{"compound": "dissociation of adsorbed CH2CH2I into adsorbed CH2ICH and H on Mo(110)", "method": "RPBE//rev-vdW-DF2", "remark": "a reactant or product has no intact minimum", "activation barrier from the adsorbed reactant [eV]": 0.56}
{"compound": "N2 dissociation (N2* → 2 N*) on Ru(0001) with 9.8 preadsorbed NH per nm²", "system": "1.02 nm² cell", "method": "RPBE//rev-vdW-DF2", "remark": "the layer rearranges into a higher form than its reference, and a lower one may exist; the barrier may be too high, as the path starts above the reactants' lowest state; the reactant is unbound in this method, so this means little", "activation barrier from the adsorbed reactant [eV]": 2.80}